First-principles data

optB88-vdW//rev-vdW-DF2 predicts that the reaction Ru(acac)3(g) + 3/2 SiH4(g) → Ru(s) + 3/2 SiH3OC(CH3)(CHC(CH3)(O))(g) + 3 C2H4(g) + 3/2 CO2(g) (acac: acetylacetonate) (remark: this method missed its lab check, putting depositions too far uphill) has an electronic reaction energy of 0.84 eV, a reaction free energy with each gas at 1 bar (200 °C) of -2.06 eV, a reaction free energy with each gas at 1 bar (300 °C) of -2.63 eV and a reaction free energy with each gas at 1 bar (400 °C) of -3.20 eV.

r2SCAN+rVV10//rev-vdW-DF2 predicts that the reaction MoO2Br2(g) + 2/3 NH3(g) → Mo(s) + 1/3 N2(g) + O2(g) + 2 HBr(g) (remark: this method missed its lab check, putting depositions too far uphill) has an electronic reaction energy of 6.09 eV, a reaction free energy with each gas at 1 bar (200 °C) of 4.84 eV, a reaction free energy with each gas at 1 bar (300 °C) of 4.63 eV and a reaction free energy with each gas at 1 bar (400 °C) of 4.42 eV.

rev-vdW-DF2 gives the reaction Rh(acac)(CO)2(g) + 6 H2O(g) → Rh(s) + 3 CO2(g) + 4 CO(g) + 19/2 H2(g) (acac: acetylacetonate) (remark: this method missed its lab check, putting depositions too far uphill) an electronic reaction energy of 7.23 eV, a reaction free energy with each gas at 1 bar (200 °C) of -0.33 eV, a reaction free energy with each gas at 1 bar (300 °C) of -1.49 eV and a reaction free energy with each gas at 1 bar (400 °C) of -2.68 eV.